the fourth transition state in the aqueous cleavage of the Ti-O bond of Ti(OH)F2-OTi(OH)3 (a cluster model of TiO2) by H2O2 (keeping its O-O bond), 3 further explicit waters, etchant at 1 mol/L, a path on which the metal first binds the new group; at this point: Ti-O breaks by ωB97M-V/SMD//B3LYP-D4 → Wiberg bond index (WBI) for the Ti-O bond to the departing group 0.07, central Ti atomic charge (IAO) 1.52 e, charge of the departing O atom in the intrinsic atomic orbital basis -0.69 e